r²SCAN+rVV10//rev-vdW-DF2 predicts that the elementary step *H₂O + *O → 2 *OH over Ru(10-15) (remark: the same calculation in rev-vdW-DF2 missed its lab check; the barrier may be too low, as DFT didn't follow the whole path) has an activation barrier with respect to the separately adsorbed reactants of 0.53 eV.
rev-vdW-DF2 gives the reaction MoH* + H* → Mo* + H2* on Mo/N-terminated β-Mo2N(001) (remark: this method missed its lab check; only an estimate, as no saddle converged) an activation barrier with respect to the separately adsorbed reactants of 1.01 eV.
rev-vdW-DF2 gives the reaction Al(C2H5)3Cl* + NiCl* → Al(C2H5)2Cl* + Ni(C2H5)Cl* on Al/Ni-terminated NiAl(110) (remark: this method missed its lab check; only an estimate, as no saddle converged) an activation barrier with respect to the separately adsorbed reactants of 0.05 eV.
rev-vdW-DF2 predicts that the step in which adsorbed H₂O and adsorbed F react to give adsorbed HF and adsorbed OH on Mo(111) (remark: this method missed its lab check; a lower minimum lies just before the saddle) has an activation barrier with respect to the separately adsorbed reactants of 0.55 eV.
RPBE//rev-vdW-DF2 gives the reaction Ir(MeCp)(cod)* + O* → Ir(cod)* + cyclo[C(CH3)(O)CHCHCHCH]* on Ir(211) (cod: 1,5-cyclooctadiene) (remark: the saddle is only one stage's, and another may be higher; a much lower path may exist; DFT didn't follow the whole path) an activation barrier with respect to the separately adsorbed reactants of 2.77 eV.
r²SCAN+rVV10//rev-vdW-DF2 predicts that the formation of CH₃CH(CH₃)CH₃* and TiF₃* from Ti(CH₃CH(CH₂)CH₃)F₃* and H* on the Al termination of Al₃Ti(110) (remark: the same calculation in rev-vdW-DF2 missed its lab check) has an activation barrier with respect to the separately adsorbed reactants of 0.77 eV.
optB88-vdW//rev-vdW-DF2 gives the reaction hfac* + O* → CF3C(O)CC(CF3)O* + OH* on Cu(111) (hfac: hexafluoroacetylacetonate) (remark: the same calculation in rev-vdW-DF2 missed its lab check) an activation barrier with respect to the separately adsorbed reactants of 0.77 eV.
RPBE//rev-vdW-DF2 gives the reaction Al(CH3CH(CH2)CH3)* + H* → Al* + CH3CH(CH3)CH3* on Al-terminated γ-TiAl(110) an activation barrier with respect to the separately adsorbed reactants of 2.15 eV.
RPBE//rev-vdW-DF2 gives Rh(CH₂CHCH₂)₃* + H* → Rh(CH₂CHCH₂)₂* + CH₃CHCH₂* over Rh(111) at an H precoverage of 5.1 per nm² (1.57 nm² cell) (remark: a lower path, on which other bonds change too, may exist; only an estimate, as no saddle converged) an activation barrier with respect to the separately adsorbed reactants of 0.44 eV.
r²SCAN+rVV10//rev-vdW-DF2 predicts that the reaction NH3* + I* → NH2* + HI* on Al/Sc-terminated Al3Sc(111) (remark: the same calculation in rev-vdW-DF2 missed its lab check) has an activation barrier with respect to the separately adsorbed reactants of 1.71 eV.
optB88-vdW//rev-vdW-DF2 gives the elementary step NH₃* + O* → NH₂* + OH* on hexagonal MoSi₂(10-11) with Si termination (remark: the same calculation in rev-vdW-DF2 missed its lab check; a lower minimum lies just before the saddle; the top lies below the separated reactants or products) an activation barrier with respect to the separately adsorbed reactants of -0.02 eV.
rev-vdW-DF2 predicts that the reaction Co(Me-amd)2* + H* → Co(Me-amd)* + HMe-amd* on Co/Si-terminated CoSi(100) (HMe-amd: N,N'-dimethylacetamidine, Me-amd: N,N'-dimethylacetamidinate) (remark: this method missed its lab check; the barrier may be too low, as DFT didn't follow the whole path; the barrier may be far too high, as the path may not begin at the reactant's lowest pose) has an activation barrier with respect to the separately adsorbed reactants of 1.28 eV.
r²SCAN+rVV10//rev-vdW-DF2 gives H₂* + Cl* → HCl* + H* on CoSi₂ (111), Si-terminated surface (remark: the same calculation in rev-vdW-DF2 missed its lab check) an activation barrier with respect to the separately adsorbed reactants of 1.16 eV.
optB88-vdW//rev-vdW-DF2 gives the step in which adsorbed CH₃N(C)CH₂CHCH₂ and adsorbed O react to give adsorbed CH₃N(C)CH₂CCH₂ and adsorbed OH on Ni(111) (remark: the same calculation in rev-vdW-DF2 missed its lab check) an activation barrier with respect to the separately adsorbed reactants of 1.43 eV.
RPBE//rev-vdW-DF2 predicts that the reaction Ti(N(CH3)2)3(NH2)(Cp)* + H* → Ti(N(CH3)2)2(NH2)(Cp)* + HN(CH3)2* on N/Ti-terminated TiN(100) (remark: the saddle is only one stage's, and another may be higher; DFT didn't follow the whole path) has an activation barrier with respect to the separately adsorbed reactants of 0.75 eV.
r²SCAN+rVV10//rev-vdW-DF2 gives the reaction NiCl₂* + SiCl₃* → NiCl* + SiCl₄* on the Si-terminated NiSi₂(111) surface (remark: the same calculation in rev-vdW-DF2 missed its lab check; a lower minimum lies just before the saddle; only an estimate, as no saddle converged; further bonds break past the saddle) an activation barrier with respect to the separately adsorbed reactants of 0.61 eV.
optB88-vdW//rev-vdW-DF2 gives Ta(CH₃O)₂N* + H* → Ta(CH₃O)N* + CH₃OH* on the N-terminated ε-TaN(10-11) surface (remark: the same calculation in rev-vdW-DF2 missed its lab check; the saddle is only one stage's, and another may be higher; DFT didn't follow the whole path) an activation barrier with respect to the separately adsorbed reactants of 2.59 eV.
r²SCAN+rVV10//rev-vdW-DF2 gives the reaction of adsorbed WCl₅ with adsorbed AlH₃Cl to form adsorbed WHCl₅ and AlH₂Cl on W(110) (remark: the same calculation in rev-vdW-DF2 missed its lab check; the barrier may be far too high, as the path may not begin at the reactant's lowest pose; only an estimate, as no saddle converged) an activation barrier with respect to the separately adsorbed reactants of 1.90 eV.
RPBE//rev-vdW-DF2 gives the reaction H2* + Cl* → HCl* + H* on Si-terminated C49-TiSi2(021) (axes a < c < b) an activation barrier with respect to the separately adsorbed reactants of 1.49 eV.
rev-vdW-DF2 predicts that the Langmuir–Hinshelwood step H* + Rh(CH₃CH(CH₂)CH₃)(PF₃)₂* → CH₃CH(CH₃)CH₃* + Rh(PF₃)₂* on RhAl(110) (Al/Rh-terminated) (remark: this method missed its lab check) has an activation barrier with respect to the separately adsorbed reactants of 0.34 eV.